First-principles data

formula	symmetry	system	functional	remark	result
clean monoclinic HfO<sub>2</sub>(-111) surface	-	ligand transfer O* + CCl4 → O-CCl3* + Cl*, which hands Cl to a top Hf atom (originally bonded to 6 O), surface unit cell of 1.31 nm²	HSE06-D3(BJ)//r²SCAN+rVV10	not checked against measurements	adsorption energy of the reactant in the initial state, negative when bound -0.87 eV
non-crystalline InGaZnO<sub>4</sub> formed by cooling at 3 kelvin per picosecond	-	In atom (with a share of the trapped electrons; neighbours O at 2.07, 2.10 and 2.36 Å; nearest metal In at 2.93 Å; 1.79 Å from the defect) at an O vacancy holding one H (charge -1; as H on metal; the missing O was bonded to 2 In and 1 Zn; nearest metals In at 1.8 Å, In at 1.8 Å, Zn at 2.0 Å, Ga at 3.0 Å and Ga at 3.4 Å)	DFT-r2SCAN	a learned potential made the glass; metals trap two of the electrons, and in HSE06 such forms are almost never as stable as charge +1	s-electron gain inside the atomic sphere vs. the same atom with no defect 0.16
H interstitial at SiO<sub>2</sub>/4H-SiC interfaces on the two polar faces	-	0.3 Å into the amorphous SiO2 from interface 2, the C face, (000-1), of 4H-SiC against SiO2, bonded to 1 C + 1 Si at charge +1, bonded to 1 Si at charge -1	HISS	one site in one model; shallow levels aren't counted; its depth differs with its charge	stable charge state at the VBM of 4H-SiC 1 e; most stable charge state when E<sub>F</sub> lies at the CBM of 4H-SiC -1 e
methylated amorphous SiO2 (a model of SiOCH), with 2.8 Si-CH3 and 1.4 OH per nm²	-	reaction Ru(chd)(CO)3 → Ru(chd)(CO)2* + CO (Ru(chd)(CO)3 = tricarbonyl(1,3-cyclohexadiene)ruthenium), 1.45 nm² cell	optB88-vdW//r²SCAN+rVV10	not checked against measurements; one patch of a glass that a learned potential made; the slab may have a lower form	ΔE<sub>rxn</sub> (separated reactants → adsorbed products) 0.41 eV; energy of the separated products relative to the separated reactants 0.81 eV; by-product desorption energy 0.40 eV
bare Ru(0001)	-	methoxo(methyl)bis(methylcyclopentadienyl)hafnium adsorbed on a full inhibitor layer of acetylacetone (enol) (bound by Hacac → C5H7O2* + ½ H2; 2.5 per nm²), less one molecule per cell,, 1.57 nm² cell	transition-state theory on r²SCAN+rVV10	not checked against measurements; with estimated vibrations	Arrhenius E<sub>a</sub> for molecular desorption at 250 °C 1.18 eV; log₁₀ of the Arrhenius prefactor for desorption of the intact molecule, in s⁻¹, at 250 °C 18.8; log10(k<sub>des</sub>/s⁻¹) for molecular desorption at 150 °C 4.7; log10(k<sub>des</sub>/s⁻¹) for molecular desorption at 250 °C 7.4; log10(k<sub>des</sub>/s⁻¹) for molecular desorption at 350 °C 9.2
β-Si<sub>3</sub>N<sub>4</sub>(10-10) (clean starting surface, Cl(ads) surface density 4.5 nm⁻²)	-	reaction 1/2 Cl2(g) → Cl(surface), surface unit cell of 1.32 nm²	RPBE//r²SCAN+rVV10	not checked against measurements; a rebuilt layer, which a real surface needn't reach	mean energy of reaction for building up this coverage from zero -2.25 eV; mean energy change of the reaction on going from 3.0 nm⁻² to this coverage -1.02 eV
Si	#227	(111) cleavage through a layer of substitutional N on Si sites, N areal density 1.95 nm⁻², i.e. 1 per 4 in-plane primitive cells, uncharged cell, interlayer spacing 2.36 Å at the cut	DFT-r2SCAN	on a k-mesh that may miss the band edges	calculated band gap at a rigid opening of 0.25 Å 0.00 eV; calculated band gap at a rigid opening of 0.45 Å 0.00 eV; calculated band gap at a rigid opening of 0.49 Å 0.00 eV; calculated band gap at a rigid opening of 0.65 Å 0.00 eV; calculated band gap at a rigid opening of 0.9 Å 0.00 eV; calculated band gap at a rigid opening of 1.4 Å 0.15 eV
simulation model 2 of a non-crystalline SiO<sub>2</sub> layer over non-crystalline InGaZnO<sub>4</sub>	-	O atom (bonded to 1 Ga at 1.96 Å, 2 Zn at 1.98 to 2.12 Å and 1 In at 2.09 Å; 2.9 Å from the defect's centre; 2.8 Å into the amorphous InGaZnO4 from the interface) at an O vacancy with added 2 F (charge 0; 2.0 Å into the amorphous InGaZnO4 from the interface) in a stack	PBEsol ΔSCF on HSE06 geometries	atoms' shifts narrowly missed their lab check; one small model of the interface	ΔBE(O 1s) vs. the interior mean of defect-free amorphous InGaZnO<sub>4</sub> -0.34 eV; ΔE<sub>init</sub>(O 1s) relative to the mean binding energy inside defect-free a-InGaZnO<sub>4</sub> -0.37 eV; final-state term in ΔE<sub>B</sub>(O 1s), taking the interior mean of the defect-free amorphous InGaZnO<sub>4</sub> as zero 0.03 eV
gaseous NiO2⁺	-	doublet, cation of: nickel dioxide	PBE0-D3(BJ)//ωB97X-D3(BJ)	-	electronic energy of the sextet relative to the doublet 0.14 eV
Cu	#225	under (001)[110] shear, all other stress components relaxed	DFT-r2SCAN	-	small-strain shear modulus 92 GPa
planar-constrained hexagonal h-Ga<sub>0.75</sub>Sc<sub>0.25</sub>N with 2.08% of the cations replaced by Gd	-	unstressed, disorder represented by a single Ga<sub>35</sub>Sc<sub>12</sub>GdN<sub>48</sub> quasirandom cell	r²SCAN+rVV10	-	effective coordination number around Ga 3.9; mean bond distance of Ga to its bonded neighbours 1.989 Å; effective coordination number around Sc 4.6; mean bond distance of Sc to its bonded neighbours 2.119 Å; effective coordination number around Gd 4.7; mean bond distance of Gd to its bonded neighbours 2.250 Å
B<sub>2</sub>NiTa	#62	crystal structure from r2SCAN, cell edges b, a, c in order of increasing length	HSE06 + Boltzmann transport with a constant mean free path	the same calculation in r2SCAN missed its lab check; a component's sign depends on the scattering that is assumed; so anisotropic that a polycrystal's value can lie far from the mean	weak-field ordinary Hall coefficient at 295 K with the magnetic field along the a axis 8.98 ×10⁻¹⁰ m³/C; low-field Hall coefficient R<sub>0</sub> for H ∥ b at T = 295 K 11.8 ×10⁻¹⁰ m³/C; R<sub>H</sub> (ordinary, B → 0, B ∥ c, T = 295 K, negative if electron-like) 0.524 ×10⁻¹⁰ m³/C; directionally averaged low-field Hall coefficient R<sub>0</sub> at T = 295 K 7.11 ×10⁻¹⁰ m³/C
substitutional fluorine impurity (F_O) in amorphous In-Ga-Zn-O of composition In:Ga:Zn = 5:1:3	-	on O site, pre-defect bond distances 2.06 Å to Zn and 2.09/2.12/2.46 Å to In, E<sub>C</sub> − E<sub>F</sub> = 0, w.r.t. ½F<sub>2</sub> and ½O<sub>2</sub>	HSE06 (relaxed in HSE06)	a learned potential made the glass; not checked against measurements; one site in one model	defect formation energy E^f[X^q] for q = +1 -1.40 eV; defect formation energy E^f[X^q] for q = -1 0.29 eV
gas-phase electron-impact dissociative ionization e + WF(OH) → WF⁺ + OH + 2e	-	-	r²SCAN-D4//ωB97X-D3(BJ)	not checked against measurements; a ground state's spin is unsure	thermodynamic energy threshold E<sub>thr</sub> at 0 K 13.05 eV
Mo(110) (clean surface)	-	O atom (in OH; bonded to H, and to 3 Mo of the surface) of reacted H2O (split into OH (on Mo) and H (on Mo)), surface concentration Γ = 0.89 nm⁻²	r²SCAN on r²SCAN+rVV10 geometries	other products may be lower	Bader atomic charge q(O) in the electronic ground state -1.33 e; atoms-in-molecules (AIM) charge on O with the core vacancy present and its charge counted -0.93 e; number of electrons gained by the adsorbate on core-hole formation from Bader analysis, which overestimates the charge transfer 0.45
orthorhombic Pca2_1 HfO<sub>2</sub> with La and Gd on 6.25% and 6.25% of the cation sites and compensating V_O on 3.12% of the O sites	-	σ = 0, Hf<sub>28</sub>La<sub>2</sub>Gd<sub>2</sub>O<sub>62</sub> SQS (one configuration), monodomain, direction 1 = longest axis, direction 3 = +P defined from the fluorite structure	DFT-r2SCAN	not checked against measurements	elastic constant C<sub>11</sub> 344 GPa; elastic constant C<sub>22</sub> 380 GPa; elastic constant C<sub>33</sub> 383 GPa; elastic constant C<sub>23</sub> 134 GPa; elastic constant C<sub>13</sub> 113 GPa; elastic constant C<sub>12</sub> 141 GPa
reaction SiBr* → Br* + Si* on Si-terminated HfSi(210) (axes b < c < a)	-	-	harmonic transition-state theory on r²SCAN+rVV10//rev-vdW-DF2	the same calculation in rev-vdW-DF2 missed its lab check on barriers	log10 of the forward rate constant in s⁻¹ at 200 °C 11.4; log10 of the forward rate constant in s⁻¹ at 300 °C 11.6; log10 of the forward rate constant in s⁻¹ at 400 °C 11.8; log10 k<sub>b</sub> (s⁻¹ per site, unit coverages) at 300 °C 6.6
amorphous indium-gallium oxide (1:1 In:Ga)	-	Ga atom (bonded to 5 O at 1.85 to 2.07 Å), melt-quench model no. 1, without defects	DFT-r2SCAN	such values missed their lab check; a learned potential made the glass; the sign means little, as η is near 1	⁷¹Ga quadrupole coupling C_Q (eQV_zz/h) -17.9 MHz; EFG asymmetry parameter η 0.95
bare TiN(100) surface	-	reaction RuO4 → RuO4* (between the inhibitors) at a full inhibitor layer of acetylacetone (enol) (bound by Hacac → C5H7O2* + ½ H2; 3.4 per nm²), 1.78 nm² surface unit cell	r²SCAN+rVV10	not checked against measurements; its electronic state is in doubt; the adsorbed precursor is ionized, so this holds only at about one per cell; the top may be a constrained point on the way into the layer	activation barrier from the adsorbed state 0.77 eV
wurtzite GaN with Sc on 29.2% of the cation sites	-	stress-free, one quasi-random Ga34Sc14N48 cell, single domain	DFT (LDA)	not checked against measurements	piezoelectric stress coefficient e<sub>33</sub> 1.64 C/m²; piezoelectric stress coefficient e<sub>31</sub> -0.56 C/m²; piezoelectric stress coefficient e<sub>15</sub> -0.29 C/m²; piezoelectric modulus e<sub>31</sub>,f of a laterally clamped film -1.38 C/m²
amorphous In-Ga-Zn-O (In:Ga:Zn = 3:1:2)	-	O atom (bonded to 2 In and 1 Ga at 1.81 to 2.08 Å), melt-quench model no. 4, without defects	DFT-r2SCAN	such values missed their lab check; a learned potential made the glass	NQCC C_Q for ¹⁷O 4.29 MHz; EFG asymmetry parameter η 0.29
Ge-doped polar orthorhombic ZrO<sub>2</sub> (Pca2₁) with Ge on 6.25% of cation sites	-	(111) film with ε<sub>xx</sub> = ε<sub>yy</sub> = -2% in the film plane, one Zr<sub>30</sub>Ge<sub>2</sub>O<sub>64</sub> SQS supercell, homogeneous reversal, former spacer layers carrying the polarization afterwards and former polar layers acting as spacers	HSE06 on r²SCAN+rVV10 geometries	not checked against measurements; the path passes a structure below both polar states; probably an upper bound	polarisation switching barrier 4.3 meV per formula unit